## ordered MgSi₀.₂₅Ge₀.₇₅N₂ (space group P1, No. 1)
GGA-PBE results
crystallographic density Dx: 3.811 g/cm^3
mean nearest-neighbour distance: 1.887 Å
a-axis length: 5.511 Å
b: 5.535 Å
c: 6.509 Å
mean bond length between the Mg site and its 4 nearest neighbours: 2.091 Å

## NaNbO₃ (sodium niobium oxide) (space group R3m, No. 160)
GGA-PBE results
crystallographic density Dx: 4.264 g/cm^3
mean nearest-neighbour distance: 2.026 Å
a-axis length: 5.632 Å
c: 6.969 Å
mean bond length between the Na site and its 12 nearest neighbours: 2.839 Å
measured: NaNbO3 (natroniobite): density = 4.4 g/cm³ (natural mineral)